Simulation summary

Si2GeSn [P3m1] / PET-MAD-S 1.6 (machine-learned potential) / formation energy per atom: 0.1 eV per atom
InB2N3 [Cmc21, #36] / PET-MAD-S 1.6 (machine-learned potential) / bulk modulus: 317 GPa
RbLiF2 [C2/c], (001) surface, 3.9 Å film / PET-OMat-S (machine-learned potential) / surface energy per unit area: 0.4 J m⁻²
ScGe2SbTe5 [P3m1, #156], neutral Sb vacancy, 36-atom supercell, referenced to the pure elements / PET-MAD-S 1.6 (machine-learned potential) (remark: doubtful: it includes the strain energy of another functional's geometry) / defect formation enthalpy ΔHf: 0.7 eV